DFT results

formula & symmetry & case & method & remark & cleaving energy [J m-2] \\
\hline
monoclinic WReS₃Se & Cm, No. 8 & free-standing 2D crystal, N = 3 layers & r²SCAN+D3(BJ) & - & 0.5 \\
rhombohedral Ag₂TeCl₆ & R3̄, No. 148 & free-standing 2D crystal, 1-layer & PET-MAD-S 1.6+D3(BJ) (machine-learned potential) & doubtful & 0.2 \\